First-principles data

solid C4H9F3Si (SMILES C[Si](C)(C)C(F)(F)F) (crystal of discrete molecules packed in P21/m, 2 f.u. in the primitive cell) was studied in PBE0-D4//rev-vdW-DF2 (remark: the same calculation in rev-vdW-DF2 missed its lab check on differences between like compounds; melting and decomposition are ignored), where its log10 of the -100 °C saturation vapor pressure in Pa equals 0.8, its log10 of the -50 °C saturation vapor pressure in Pa equals 3.8, its log10 of the 0 °C saturation vapor pressure in Pa equals 5.7, its log10 of the 25 °C saturation vapor pressure in Pa equals 6.4 and its equilibrium sublimation temperature at p = 1 Torr equals 192 K. Within r2SCAN-D4//rev-vdW-DF2, solid Cu(C7H11N2)2 (C7H11N2 has SMILES CC([NH-])=CC1=NCCC1) (molecular crystal, space group P-1, 2 formula units per primitive cell) (remark: the same calculation in rev-vdW-DF2 missed its lab check on differences between like compounds; melting and decomposition are ignored; this method overstates metal-organics' vapor pressures, on average over tenfold) is found to have a log10 of the 25 °C saturation vapor pressure in Pa of -4.7, a log10 of the 125 °C saturation vapor pressure in Pa of 1.1, a log10 of the 175 °C saturation vapor pressure in Pa of 3.0, a log10 of the 225 °C saturation vapor pressure in Pa of 4.5 and an equilibrium sublimation temperature at p = 1 Torr of 424 K. Co(C₅H₅)₂(s) (molecular crystal, SG P21/c, 2 f.u./primitive cell, hypothetical packing modeled on the Fe analog) was studied in PBE0-D4//rev-vdW-DF2 (remark: the same calculation in rev-vdW-DF2 missed its lab check on differences between like compounds; melting and decomposition are ignored; this method overstates metal-organics' vapor pressures, on average over tenfold; the crystal's vibrations may need more k-points), where its log10 of the 0 °C saturation vapor pressure in Pa equals 1.4, its log10 of the 25 °C saturation vapor pressure in Pa equals 2.5, its log10 of the 50 °C saturation vapor pressure in Pa equals 3.4, its log10 of the 100 °C saturation vapor pressure in Pa equals 4.9 and its equilibrium sublimation temperature at p = 1 Torr equals 289 K. Within PBE0-D4//rev-vdW-DF2, solid Al(thf)Br3 (molecular crystal, space group P21, an ordered model of a disordered crystal) (remark: the same calculation in rev-vdW-DF2 missed its lab check on differences between like compounds; melting and decomposition are ignored; this method overstates metal-organics' vapor pressures, on average over tenfold) is found to have a log10 of the 25 °C saturation vapor pressure in Pa of -2.1, a log10 of the 75 °C saturation vapor pressure in Pa of 0.4, a log10 of the 125 °C saturation vapor pressure in Pa of 2.3, a log10 of the 175 °C saturation vapor pressure in Pa of 3.7 and an equilibrium sublimation temperature at p = 1 Torr of 393 K. solid AsF5 (molecular crystal, space group P63/mmc, 2 formula units per primitive cell) was studied in r2SCAN-D4//rev-vdW-DF2 (remark: the same calculation in rev-vdW-DF2 missed its lab check on differences between like compounds; melting and decomposition are ignored), where its log10 of the -175 °C saturation vapor pressure in Pa equals -7.4, its log10 of the -125 °C saturation vapor pressure in Pa equals -0.5, its log10 of the -75 °C saturation vapor pressure in Pa equals 2.8, its log10 of the 25 °C saturation vapor pressure in Pa equals 6.1 and its equilibrium sublimation temperature at p = 1 Torr equals 185 K. solid Al(C7H13N2)(Me)2 (C7H13N2 has SMILES CN=C(C)C=C(C)[N-]C) (molecular crystal, space group Pmmn, 2 formula units per primitive cell) was studied in PBE0-D4//rev-vdW-DF2 (remark: the same calculation in rev-vdW-DF2 missed its lab check on differences between like compounds; melting and decomposition are ignored; this method overstates metal-organics' vapor pressures, on average over tenfold), where its log10 of the 25 °C saturation vapor pressure in Pa equals 0.8, its log10 of the 50 °C saturation vapor pressure in Pa equals 2.0, its log10 of the 100 °C saturation vapor pressure in Pa equals 3.8, its log10 of the 150 °C saturation vapor pressure in Pa equals 5.3 and its equilibrium sublimation temperature at p = 1 Torr equals 327 K. Within rev-vdW-DF2, solid C8H18Cl4Si2 (SMILES CC(C)(C)[Si](Cl)(Cl)[Si](Cl)(Cl)C(C)(C)C) (molecular solid, P1̄, 1 f.u. per primitive cell) (remark: this method missed its lab check on differences between like compounds; melting and decomposition are ignored; this functional's sublimation energies depend on the pseudopotentials) is found to have a log10 of the 25 °C saturation vapor pressure in Pa of -0.8, a log10 of the 50 °C saturation vapor pressure in Pa of 0.5, a log10 of the 100 °C saturation vapor pressure in Pa of 2.6, a log10 of the 150 °C saturation vapor pressure in Pa of 4.1 and an equilibrium sublimation temperature at p = 1 Torr of 361 K. Within rev-vdW-DF2, solid Ir(C5H7O2)3 (molecular crystal, SG P21/c, 4 f.u./primitive cell, hypothetical packing modeled on the Cr analog) (remark: this method missed its lab check on differences between like compounds; melting and decomposition are ignored; this method overstates metal-organics' vapor pressures, on average over tenfold; this functional's sublimation energies depend on the pseudopotentials) is found to have a log10 of the 25 °C saturation vapor pressure in Pa of -5.6, a log10 of the 125 °C saturation vapor pressure in Pa of 0.5, a log10 of the 175 °C saturation vapor pressure in Pa of 2.5, a log10 of the 225 °C saturation vapor pressure in Pa of 4.1 and an equilibrium sublimation temperature at p = 1 Torr of 437 K. solid Os2(C5HF6N2)2(CO)6 (C5HF6N2 has SMILES FC(F)(F)c1cc(C(F)(F)F)[n-]n1) (crystal of discrete molecules packed in P4̄21m, 2 f.u. in the primitive cell) was studied in rev-vdW-DF2 (remark: this method missed its lab check on differences between like compounds; melting and decomposition are ignored; this method overstates metal-organics' vapor pressures, on average over tenfold; this functional's sublimation energies depend on the pseudopotentials), where its log10 of the 25 °C saturation vapor pressure in Pa equals -2.5, its log10 of the 50 °C saturation vapor pressure in Pa equals -0.9, its log10 of the 100 °C saturation vapor pressure in Pa equals 1.6, its log10 of the 150 °C saturation vapor pressure in Pa equals 3.5 and its equilibrium sublimation temperature at p = 1 Torr equals 385 K. solid Nb(C2H6Se)Cl5 (C2H6Se has SMILES C[Se]C) (molecular crystal, space group Cmc21, 2 formula units per primitive cell) was studied in r2SCAN-D4//rev-vdW-DF2 (remark: the same calculation in rev-vdW-DF2 missed its lab check on differences between like compounds; melting and decomposition are ignored; this method overstates metal-organics' vapor pressures, on average over tenfold), where its log10 of the 25 °C saturation vapor pressure in Pa equals 1.1, its log10 of the 50 °C saturation vapor pressure in Pa equals 2.2, its log10 of the 100 °C saturation vapor pressure in Pa equals 3.9, its log10 of the 150 °C saturation vapor pressure in Pa equals 5.2 and its equilibrium sublimation temperature at p = 1 Torr equals 322 K. Within r2SCAN-D4//rev-vdW-DF2, solid Cu2(iPr-guan)2 (molecular crystal, space group C2221, 2 formula units per primitive cell) (remark: the same calculation in rev-vdW-DF2 missed its lab check on differences between like compounds; melting and decomposition are ignored; this method overstates metal-organics' vapor pressures, on average over tenfold) is found to have a log10 of the 25 °C saturation vapor pressure in Pa of -2.8, a log10 of the 100 °C saturation vapor pressure in Pa of 1.3, a log10 of the 150 °C saturation vapor pressure in Pa of 3.2, a log10 of the 200 °C saturation vapor pressure in Pa of 4.7 and an equilibrium sublimation temperature at p = 1 Torr of 393 K. Within r2SCAN-D4//rev-vdW-DF2, solid ZnCl2 (framework structure, space group Pna21, 4 formula units per primitive cell) (remark: the same calculation in rev-vdW-DF2 missed its lab check on differences between like compounds; melting and decomposition are ignored) is found to have a log10 of the 25 °C saturation vapor pressure in Pa of -11.7, a log10 of the 250 °C saturation vapor pressure in Pa of -0.9, a log10 of the 300 °C saturation vapor pressure in Pa of 0.3, a log10 of the 350 °C saturation vapor pressure in Pa of 1.4 and an equilibrium sublimation temperature at p = 1 Torr of 665 K. Within PBE0-D4//rev-vdW-DF2, solid Zr(C7H7)(C5H5) (C7H7 has SMILES C1=CC=C[CH-]C=C1) (molecular solid, orthorhombic Pnma, 4 formula units per unit cell) (remark: the same calculation in rev-vdW-DF2 missed its lab check on differences between like compounds; melting and decomposition are ignored; this method overstates metal-organics' vapor pressures, on average over tenfold; a very soft mode may overstate the entropy and pressure) is found to have a log10 of the 25 °C saturation vapor pressure in Pa of 0.1, a log10 of the 75 °C saturation vapor pressure in Pa of 2.3, a log10 of the 125 °C saturation vapor pressure in Pa of 3.9, a log10 of the 175 °C saturation vapor pressure in Pa of 5.1 and an equilibrium sublimation temperature at p = 1 Torr of 344 K. solid GeI4 (molecular crystal, space group Pa-3, 8 formula units per primitive cell, hypothetical packing copied from the Si analogue) was studied in rev-vdW-DF2 (remark: this method missed its lab check on differences between like compounds; melting and decomposition are ignored; the crystal's vibrations may need more k-points; this functional's sublimation energies depend on the pseudopotentials), where its log10 of the 25 °C saturation vapor pressure in Pa equals -1.7, its log10 of the 75 °C saturation vapor pressure in Pa equals 0.4, its log10 of the 125 °C saturation vapor pressure in Pa equals 2.0, its log10 of the 175 °C saturation vapor pressure in Pa equals 3.3 and its equilibrium sublimation temperature at p = 1 Torr equals 401 K. Within PBE0-D4//rev-vdW-DF2, solid-state Al(C₂H₇N)H₃ whose C₂H₇N unit is written CNC in SMILES (crystal of discrete molecules packed in P21/c, 4 f.u. in the primitive cell) (remark: the same calculation in rev-vdW-DF2 missed its lab check on differences between like compounds; melting and decomposition are ignored; this method overstates metal-organics' vapor pressures, on average over tenfold) is found to have a log10 of the 25 °C saturation vapor pressure in Pa of -0.1, a log10 of the 75 °C saturation vapor pressure in Pa of 2.0, a log10 of the 125 °C saturation vapor pressure in Pa of 3.6 and an equilibrium sublimation temperature at p = 1 Torr of 352 K. solid Ga2(NEt2)2(tBu)2Cl2 (molecular solid, P1̄, 1 f.u. per primitive cell) was studied in PBE0-D4//rev-vdW-DF2 (remark: the same calculation in rev-vdW-DF2 missed its lab check on differences between like compounds; melting and decomposition are ignored; this method overstates metal-organics' vapor pressures, on average over tenfold; a very soft mode may overstate the entropy and pressure), where its log10 of the 25 °C saturation vapor pressure in Pa equals -2.8, its log10 of the 150 °C saturation vapor pressure in Pa equals 3.1, its log10 of the 200 °C saturation vapor pressure in Pa equals 4.6, its log10 of the 250 °C saturation vapor pressure in Pa equals 5.8 and its equilibrium sublimation temperature at p = 1 Torr equals 395 K. solid Sn(C10H22Se2)Cl4 (C10H22Se2 has SMILES CCCC[Se]CC[Se]CCCC) (crystal of discrete molecules packed in C2/c, 2 f.u. in the primitive cell) was studied in PBE0-D4//rev-vdW-DF2 (remark: the same calculation in rev-vdW-DF2 missed its lab check on differences between like compounds; melting and decomposition are ignored; this method overstates metal-organics' vapor pressures, on average over tenfold), where its log10 of the 25 °C saturation vapor pressure in Pa equals -10.3, its log10 of the 250 °C saturation vapor pressure in Pa equals 2.0, its log10 of the 300 °C saturation vapor pressure in Pa equals 3.4, its log10 of the 350 °C saturation vapor pressure in Pa equals 4.6 and its equilibrium sublimation temperature at p = 1 Torr equals 527 K. solid Zr(C7H7)2Cl2 (C7H7 has SMILES C=Cc1cc[cH-]c1) (crystal of discrete molecules packed in C2/c, 2 f.u. in the primitive cell) was studied in r2SCAN+rVV10//rev-vdW-DF2 (remark: the same calculation in rev-vdW-DF2 missed its lab check on differences between like compounds; melting and decomposition are ignored), where its log10 of the 25 °C saturation vapor pressure in Pa equals -6.2, its log10 of the 125 °C saturation vapor pressure in Pa equals -0.4, its log10 of the 175 °C saturation vapor pressure in Pa equals 1.5, its log10 of the 225 °C saturation vapor pressure in Pa equals 3.0 and its equilibrium sublimation temperature at p = 1 Torr equals 467 K. Zr(C₅H₅)₂Cl₂(s) (crystal of discrete molecules packed in P1̄, 4 f.u. in the primitive cell) was studied in PBE0-D4//rev-vdW-DF2 (remark: the same calculation in rev-vdW-DF2 missed its lab check on differences between like compounds; melting and decomposition are ignored; this method overstates metal-organics' vapor pressures, on average over tenfold), where its log10 of the 25 °C saturation vapor pressure in Pa equals -1.1, its log10 of the 100 °C saturation vapor pressure in Pa equals 2.3, its log10 of the 150 °C saturation vapor pressure in Pa equals 3.8, its log10 of the 200 °C saturation vapor pressure in Pa equals 5.0 and its equilibrium sublimation temperature at p = 1 Torr equals 369 K. solid C12H28O4Si (SMILES CC(C)O[Si](OC(C)C)(OC(C)C)OC(C)C) (molecular crystal, space group I41/a, 2 formula units per primitive cell) was studied in PBE0-D4//rev-vdW-DF2 (remark: the same calculation in rev-vdW-DF2 missed its lab check on differences between like compounds; melting and decomposition are ignored), where its log10 of the 0 °C saturation vapor pressure in Pa equals 2.5, its log10 of the 25 °C saturation vapor pressure in Pa equals 3.8, its log10 of the 50 °C saturation vapor pressure in Pa equals 5.0, its log10 of the 100 °C saturation vapor pressure in Pa equals 6.9 and its equilibrium sublimation temperature at p = 1 Torr equals 268 K. Within PBE0-D4//rev-vdW-DF2, solid Ga(dmap)2Cl (molecular crystal, space group P-1, 2 formula units per primitive cell) (remark: the same calculation in rev-vdW-DF2 missed its lab check on differences between like compounds; melting and decomposition are ignored; this method overstates metal-organics' vapor pressures, on average over tenfold) is found to have a log10 of the 25 °C saturation vapor pressure in Pa of -0.6, a log10 of the 75 °C saturation vapor pressure in Pa of 1.9, a log10 of the 125 °C saturation vapor pressure in Pa of 3.7, a log10 of the 175 °C saturation vapor pressure in Pa of 5.1 and an equilibrium sublimation temperature at p = 1 Torr of 355 K. Within r2SCAN+rVV10//rev-vdW-DF2, Mo(C₆H₆)₂(s) (molecular crystal, space group Pa-3, 4 formula units per primitive cell, hypothetical packing copied from the Cr analogue) (remark: the same calculation in rev-vdW-DF2 missed its lab check on differences between like compounds; melting and decomposition are ignored; the crystal wasn't fully relaxed) is found to have a log10 of the 25 °C saturation vapor pressure in Pa of -3.4, a log10 of the 75 °C saturation vapor pressure in Pa of -0.9, a log10 of the 125 °C saturation vapor pressure in Pa of 1.0, a log10 of the 175 °C saturation vapor pressure in Pa of 2.4 and an equilibrium sublimation temperature at p = 1 Torr of 437 K. solid Ru(C6H4N)(C5H5) (C6H4N has SMILES [N-]=C=C1C=CC=C1) (molecular crystal, space group P212121, 4 formula units per primitive cell, hypothetical packing copied from the Fe analogue) was studied in r2SCAN+rVV10//rev-vdW-DF2 (remark: the same calculation in rev-vdW-DF2 missed its lab check on differences between like compounds; melting and decomposition are ignored), where its log10 of the 25 °C saturation vapor pressure in Pa equals -2.7, its log10 of the 50 °C saturation vapor pressure in Pa equals -1.3, its log10 of the 100 °C saturation vapor pressure in Pa equals 1.0, its log10 of the 150 °C saturation vapor pressure in Pa equals 2.7 and its equilibrium sublimation temperature at p = 1 Torr equals 406 K. Within PBE0-D4//rev-vdW-DF2, solid Pd(C9H12F6NO2)2 (C9H12F6NO2 has SMILES COCCN=C(C)CC([O-])(C(F)(F)F)C(F)(F)F) (molecular solid, P1̄, 1 f.u. per primitive cell) (remark: the same calculation in rev-vdW-DF2 missed its lab check on differences between like compounds; melting and decomposition are ignored; this method overstates metal-organics' vapor pressures, on average over tenfold) is found to have a log10 of the 25 °C saturation vapor pressure in Pa of -3.9, a log10 of the 175 °C saturation vapor pressure in Pa of 3.8, a log10 of the 225 °C saturation vapor pressure in Pa of 5.3, a log10 of the 275 °C saturation vapor pressure in Pa of 6.5 and an equilibrium sublimation temperature at p = 1 Torr of 404 K. Within rev-vdW-DF2, solid In(acac)(Me)2 (crystal of discrete molecules packed in P1̄, 2 f.u. in the primitive cell) (remark: this method missed its lab check on differences between like compounds; melting and decomposition are ignored; this method overstates metal-organics' vapor pressures, on average over tenfold; this functional's sublimation energies depend on the pseudopotentials) is found to have a log10 of the 0 °C saturation vapor pressure in Pa of -0.7, a log10 of the 25 °C saturation vapor pressure in Pa of 0.8, a log10 of the 50 °C saturation vapor pressure in Pa of 2.0, a log10 of the 100 °C saturation vapor pressure in Pa of 3.9 and an equilibrium sublimation temperature at p = 1 Torr of 326 K. solid Mn(CO)4(NO) (molecular crystal, space group C2/c, 2 formula units per primitive cell) was studied in PBE0-D4//rev-vdW-DF2 (remark: the same calculation in rev-vdW-DF2 missed its lab check on differences between like compounds; melting and decomposition are ignored; this method overstates metal-organics' vapor pressures, on average over tenfold; the crystal's bond lengths may be wrong, to judge by measurements), where its log10 of the -125 °C saturation vapor pressure in Pa equals -5.3, its log10 of the -75 °C saturation vapor pressure in Pa equals -0.1, its log10 of the -25 °C saturation vapor pressure in Pa equals 3.0, its log10 of the 25 °C saturation vapor pressure in Pa equals 5.0 and its equilibrium sublimation temperature at p = 1 Torr equals 232 K. Within r2SCAN-D4//rev-vdW-DF2, solid Hf(C13H14)(OMe)(Me) (C13H14 has SMILES CC(C)(c1ccc[cH-]1)c1ccc[cH-]1) (molecular crystal, SG P21/c, 4 f.u./primitive cell, hypothetical packing modeled on the Zr analog) (remark: the same calculation in rev-vdW-DF2 missed its lab check on differences between like compounds; melting and decomposition are ignored; this method overstates metal-organics' vapor pressures, on average over tenfold) is found to have a log10 of the 25 °C saturation vapor pressure in Pa of 0.4, a log10 of the 75 °C saturation vapor pressure in Pa of 2.7, a log10 of the 125 °C saturation vapor pressure in Pa of 4.4, a log10 of the 175 °C saturation vapor pressure in Pa of 5.8 and an equilibrium sublimation temperature at p = 1 Torr of 334 K. solid Co(C6H10)(C5H5) (C6H10 has SMILES C=C(C)C(=C)C) (crystal of discrete molecules packed in P21/c, 4 f.u. in the primitive cell) was studied in PBE0-D4//rev-vdW-DF2 (remark: the same calculation in rev-vdW-DF2 missed its lab check on differences between like compounds; melting and decomposition are ignored; this method overstates metal-organics' vapor pressures, on average over tenfold; a very soft mode may overstate the entropy and pressure), where its log10 of the 0 °C saturation vapor pressure in Pa equals 1.7, its log10 of the 25 °C saturation vapor pressure in Pa equals 2.9, its log10 of the 50 °C saturation vapor pressure in Pa equals 3.9, its log10 of the 100 °C saturation vapor pressure in Pa equals 5.4 and its equilibrium sublimation temperature at p = 1 Torr equals 282 K. solid ZrBr4 (molecular crystal, space group Pa-3, 8 formula units per primitive cell, hypothetical packing copied from the Ti analogue) was studied in PBE0-D4//rev-vdW-DF2 (remark: the same calculation in rev-vdW-DF2 missed its lab check on differences between like compounds; melting and decomposition are ignored; may be wrong, to judge by measurements; the real compound may be bridged, and far less volatile), where its log10 of the -50 °C saturation vapor pressure in Pa equals -2.2, its log10 of the 0 °C saturation vapor pressure in Pa equals 0.7, its log10 of the 25 °C saturation vapor pressure in Pa equals 1.7, its log10 of the 50 °C saturation vapor pressure in Pa equals 2.6 and its equilibrium sublimation temperature at p = 1 Torr equals 309 K. Mo₄F₂₀(s) (molecular solid, C2/m, 1 f.u. per primitive cell) was studied in PBE0-D4//rev-vdW-DF2 (remark: the same calculation in rev-vdW-DF2 missed its lab check on differences between like compounds; melting and decomposition are ignored; the crystal's vibrations may need more k-points; a very soft mode may overstate the entropy and pressure), where its log10 of the -75 °C saturation vapor pressure in Pa equals -6.5, its log10 of the -25 °C saturation vapor pressure in Pa equals -1.2, its log10 of the 25 °C saturation vapor pressure in Pa equals 2.3 and its equilibrium sublimation temperature at p = 1 Torr equals 296 K. solid In(py)Br3 (Pbca molecular crystal, 8 f.u. per primitive cell) was studied in r2SCAN+rVV10//rev-vdW-DF2 (remark: the same calculation in rev-vdW-DF2 missed its lab check on differences between like compounds; melting and decomposition are ignored; the crystal's structure is less sure, from a coarse mesh; a very soft mode may overstate the entropy and pressure), where its log10 of the 25 °C saturation vapor pressure in Pa equals -4.6, its log10 of the 100 °C saturation vapor pressure in Pa equals -0.5, its log10 of the 150 °C saturation vapor pressure in Pa equals 1.4, its log10 of the 200 °C saturation vapor pressure in Pa equals 2.8 and its equilibrium sublimation temperature at p = 1 Torr equals 448 K. solid C10H32Si6 (SMILES C[SiH]1[Si](C)(C)[Si](C)(C)[SiH](C)[Si](C)(C)[Si]1(C)C) (molecular crystal, space group P21/c, 2 formula units per primitive cell) was studied in rev-vdW-DF2 (remark: this method missed its lab check on differences between like compounds; melting and decomposition are ignored; this functional's sublimation energies depend on the pseudopotentials), where its log10 of the 25 °C saturation vapor pressure in Pa equals -1.5, its log10 of the 50 °C saturation vapor pressure in Pa equals -0.1, its log10 of the 100 °C saturation vapor pressure in Pa equals 2.2, its log10 of the 150 °C saturation vapor pressure in Pa equals 3.9 and its equilibrium sublimation temperature at p = 1 Torr equals 371 K.